First-principles data

| Formula | Symmetry | System | Theory | Result |
|---|---|---|---|---|
| Fe2OS | P-6m2 | at 10 GPa | PET-OMat-S (machine-learned potential) | volume 12.7 Å³ per atom |
| Ga3PAs2 | P3m1 | on the lattice of Al3PAs2 | AM05 | hole mass (harmonic mean over directions) 0.140 m_e |